Computed values

When a (10-11)-oriented MgAl<sub>4</sub> surface (#166) (7.6 Å film) is calculated with DFT (LDA) (remark: doubtful), the density of states within about 0.2 eV of the Fermi level is 0.442 states/eV per atom.
We ran DFT-PBEsol on Al<sub>Ge</sub> in Ge<sub>3</sub>Si<sub>3</sub>N<sub>8</sub> (#174) (1 in 6) (remark: doubtful: the moment doesn't fit the electron count, so bands are partly filled on this k-mesh) and found that its net spin moment of the cell is 0.851 μB and its largest spin moment on one atom is 0.176 μB.
We ran PET-MAD-S 1.6 (machine-learned potential) on Zr<sub>8</sub>SiCN<sub>6</sub> (#12) and found that its shear modulus (Hill average) is 121.7 GPa, its Young's modulus (Hill average) is 304.1 GPa, its highest zone-centre vibration of the computed cell is 609.9 cm⁻¹, its Poisson's ratio (Hill average) is 0.249, its longitudinal speed of sound in a polycrystal is 7.337 km/s and its transverse speed of sound in a polycrystal is 4.240 km/s.
When SrSnMoO<sub>6</sub> (#149) is calculated with HSE06@PBE, the calculated smallest direct gap is 3.942 eV.
We ran DFT-PBE on Va<sub>Hg</sub><sup>0</sup> in CsCl-type MnHg (#221) (32-atom cell) and found that its mean outward shift of the defect site's first shell of neighbours is -0.088 Å and its largest shift of a host atom is 0.089 Å.
We ran PET-OMat-S (machine-learned potential) on Sb substituting for Sn in SnSi3C2Ge2 (P3m1) (1 in 4) and found that its substitution energy is 1.21 eV.
We ran DFT-PBEsol on Sn substituting for In (site 2 of 3) in In3Ga4P7 (P1) (1 in 6) and found that its substitution energy is 1.11 eV.
We ran DFT-PBEsol on an ultrathin sheet of WMoS<sub>3</sub>Se (#8) (1 layer) (remark: doubtful) and found that its ionization potential is 5.89 eV.
When Al<sub>Sn</sub> (9-fold site) in ferroelectric SnPS<sub>3</sub> (25% Al) is calculated with LAK, the net spin moment of the cell is 1 μB and the largest spin moment on one atom is 0.292 μB.
When Au<sub>4</sub>Al<sub>5</sub>Ga<sub>3</sub> (#215) is calculated with SevenNet-l3i5 (machine-learned potential), the bulk modulus is 87 GPa.
We ran DFT-PBE on a (100)-oriented HfTiGeSi<sub>3</sub> surface (#5) (4.3 Å film) and found that its mean distance to the nearest neighbour is 2.483 Å, its distance between the film's outermost nuclei is 2.762 Å and its shortest distance between two atoms is 2.401 Å.
When C<sub>N</sub> in indium nitride (InN) (25% C) is calculated with DFT-r2SCAN, the lattice constant a is 3.546 Å, the lattice constant c is 5.871 Å, the mean distance from the doped site to its 4 nearest neighbours is 2.218 Å and the change in volume per atom is 2.165 %.